Within ωB97M-V/SMD//B3LYP-D4, Zn–Te bond cleavage in Zn(OH)(H2O)2-TeH (a cluster model of ZnTe) by HF in aqueous solution (3 further explicit waters, etchant at 1 mol/L, a path on which the metal first binds the new group) (remark: this method missed its lab check; the change with temperature is unreliable; a structure keeps a stray imaginary mode; the metal has fewer neighbors than in many solids, so may react far more easily than its film; the metal may hold too few waters; ωB97M-V's barriers on metals are below measured ones) is found to have a Gibbs energy barrier at 80 °C (largest rise from the reactants or any minimum reached first) of 43.7 kJ/mol and a log10 of the Eyring rate per bond in s⁻¹ (80 °C, 1 mol/L of etchant) of 6.4.

the aqueous conversion of [Zr(C4H4O5)(H2O)5]²⁺ (distorted capped trigonal prismatic, singlet, ligand bound by 1 alcohol O and 1 carboxyl O, protonated at carboxyl O) to [Zr(C4H4O5)(H2O)6]²⁺ (dodecahedral, singlet, ligand bound by 1 alcohol O and 1 carboxyl O, protonated at carboxyl O) (balanced by liquid water; ligand, in any protonation state: L-malate) was studied in r²SCAN-D4/SMD//B3LYP-D4 with no outer waters (remark: not checked against measurements), where its standard Gibbs energy change at 25 °C equals 6.9 kJ/mol.